compound & functional & remark & mean Bader charge of In [e] & mean Bader charge of Ta [e] & mean Bader charge of O [e] \\
\hline
amorphous In-Ta oxide (In:Ta = 5:1) & DFT (r2SCAN) & a learned potential made the glass; not checked against measurements & 1.95 & 2.98 & -1.28 \\